formula, symmetry, case, functional, static εr, experimental value
Rb3SeO4H, P-43m, -, SG4, 7, -
trirutile ZnTa2O6, -, +3% [001] uniaxial strain, PBEsol, 46, "unstrained ZnTa2O6 (Pbcn): static permittivity = 38 (ceramic, at microwave frequency)"
CaO2, C2/c, +1% [010] uniaxial strain, r2SCAN, 9, -
AlNbO4, F-43m, at 8 GPa, r2SCAN, 4, "AlNbO4 (C2/m) at ambient pressure: static permittivity = 12 (ceramic, microwave frequency)"
BaSr3Cl4Br4, I4mm, -, PBEsol, 8, -
CsAlS2, C2/c, +0.8% [010] uniaxial strain, PBEsol, 8, -
NaCd2GaSe3S, Cm, -, r2SCAN, 9, -
rocksalt MgO, -, "[001], [110] shear strain component = +3%", LDA, 9, unstrained MgO (Fm-3m): static permittivity = 9.65
RbNa2CuO2, I4/mmm, -, r2SCAN, 13, -
FrLuSe2, R-3m, -0.8% biaxial strain parallel to (10-10), r2SCAN, 12, -
RbBe2F5, C2, -, r²SCAN+D4, 4, -
Si2CN4, Aea2, "[001], [100] shear strain component = +2.25%", PBEsol, 7, -